Simulation summary

| Formula | Case | Functional | Remark | Result |
|---|---|---|---|---|
| the gas-phase reaction Te(OiPr)2 → Te(OiPr) + OiPr | - | a collision-limit estimate on CCSD(T)//PBE0-D3(BJ) | not checked against measurements | log10 of an upper bound on the high-pressure rate constant in s⁻¹ at 200 °C -7.4; log10 of an upper bound on the high-pressure rate constant in s⁻¹ at 300 °C -2.6; log10 of an upper bound on the high-pressure rate constant in s⁻¹ at 400 °C 0.8 |
| gaseous Y(OMe)2 | name: dimethoxoyttrium | binary-encounter-Bethe (BEB) theory on Hartree-Fock orbitals with an ωB97M-V threshold | not checked against measurements; Hartree-Fock's electronic state may differ from DFT's | ionization rate constant Kiz for Maxwellian electrons at Te = 2 eV 2.9e-15 m³/s; ionization rate constant Kiz for Maxwellian electrons at Te = 3 eV 1e-14 m³/s; ionization rate constant Kiz for Maxwellian electrons at Te = 5 eV 3.5e-14 m³/s; ionization rate constant Kiz for Maxwellian electrons at Te = 10 eV 1.2e-13 m³/s |
| the transition state for diffusion of N into the Al-terminated RuAl(100) surface | 1.4 N atoms/nm², between its most stable site on the surface and that up to 2.15 Å deep | rev-vdW-DF2 | - | largest atomic displacement in the host lattice 1.32 Å; E_strain(host) 2.27 eV |
| amorphous In-Ga-Zn oxide (In:Ga:Zn = 1:1:2) | O atom (neighbours Ga at 1.82 Å (which has 4 O), Zn at 1.89 Å (4 O), Zn at 2.03 Å (4 O)), defect-free, quenched sample 3 | r2SCAN meta-GGA | not checked against measurements; a learned potential made the glass | initial-state chemical shift of the O 1s binding energy from its mean in the defect-free film -0.66 eV |
| a-Al₂O₃ (7.2 OH/nm²) | 1,3-dimethylimidazol-2-ylidene adsorbed, A = 1.11 nm² per cell | transition-state theory on ωB97M-V//r2SCAN+rVV10 | not checked against measurements; one patch of a glass that a learned potential made; the slab has a lower form | Arrhenius E_des for intact molecular desorption at 250 °C 1.78 eV; base-10 logarithm of the rate constant for desorption of the intact molecule in s⁻¹ at 150 °C -3.2; base-10 logarithm of the rate constant for desorption of the intact molecule in s⁻¹ at 250 °C 0.9; base-10 logarithm of the rate constant for desorption of the intact molecule in s⁻¹ at 350 °C 3.6; base-10 logarithm of the rate constant for desorption of the intact molecule in s⁻¹ at 450 °C 5.6 |
| bare CoO(100) | reaction Co* + NbF5(g) → [1 Nb in Co's place, with 3 F adsorbed]* + CoF2(g) at a top Co atom (originally bonded to 5 O), 1.42 nm² cell | HSE06-D3(BJ)//r2SCAN+rVV10 | not checked against measurements | reaction energy ΔE of the surface conversion 0.31 eV |
| amorphous In-Ga-Zn oxide (In:Ga:Zn = 1:3:2) | Zn atom (bonded to 5 O at 1.95 to 2.21 Å), defect-free, quenched sample 2 | HSE06 on r2SCAN geometries | such values missed their lab check; a learned potential made the glass | ⁶⁷Zn quadrupole coupling constant (C_Q) -30.7 MHz |
| polar orthorhombic (Pca21) HfO₂ with Ca on 9.38% of the cation sites and compensating vacancies on 4.69% of the O sites | 0 GPa, Hf₂₉Ca₃O₆₁ quasirandom supercell, single configuration, single domain, 1-axis on the long axis, 3-axis on the polarization vector as defined from cubic fluorite | r2SCAN meta-GGA | not checked against measurements; the polar phase is strongly distorted; a more distorted form of the stress-free polar phase is lower | second-order elastic constant C11 308 GPa; second-order elastic constant C22 383 GPa; second-order elastic constant C33 392 GPa; second-order elastic constant C23 129 GPa; second-order elastic constant C13 106 GPa; second-order elastic constant C12 124 GPa |